Simulation summary

crystal	symmetry	case	theory	mean atomic volume [A^3/atom]
Li₂MnF₄	Cmmm, #65	-	GGA-PBEsol	11.2
ordered In₀.₂Ga₀.₄Al₀.₄P	R3m, #160	under biaxial strain of +3% in the (112̄0) plane	GGA-PBE	23.1